* amorphous HfO$_2$ surface with an OH density of 6.7 nm⁻², reaction [C4H4N]* + HfCp(NMe2)3 → NMe2* + [C4H4N]Hf(C5H5)(NMe2)2 (HfCp(NMe2)3 = (cyclopentadienyl)tris(dimethylamido)hafnium) at a full inhibitor layer of pyrrole (bound by pyrrole + OH* → C4H4N* + H2O; 3.3 per nm²), 1.19 nm² periodic slab, gas held at 10 Pa: transition-state theory on HSE06-D3(BJ)//r2SCAN+rVV10 (remark: not checked against measurements; an unconfirmed saddle; one patch of a glass that a learned potential made; with estimated vibrations) Arrhenius activation energy of the reaction from the adsorbed state at 250 °C 1.33 eV, base-10 logarithm of the unimolecular rate constant from the adsorbed state in s⁻¹ at 250 °C -3.3, lg(k$_{rev}$/s⁻¹), T = 250 °C -0.1, log10 of the reaction probability at 250 °C -12.8
* amorphous Si$_3$N$_4$ surface with 4.3 NH$_2$ nm⁻² and 4.3 NH nm⁻², reaction BuNH2 → C4H11N* (in which the surface's N-Si bond parts; BuNH2 = butylamine), 1.16 nm² periodic slab, gas held at 10 Pa: transition-state theory on ωB97M-V//r2SCAN+rVV10 (remark: r2SCAN+rVV10 missed its lab check on sticking probabilities; its edge-sharing tetrahedra may be unusually reactive; one patch of a glass that a learned potential made; the slab has a lower form) Arrhenius activation energy of the reaction from the adsorbed state at 250 °C 1.01 eV, base-10 logarithm of the unimolecular rate constant from the adsorbed state in s⁻¹ at 250 °C 3.4, log10 of the forward turnover frequency in s⁻¹ at 250 °C, neglecting the reverse reaction -3.1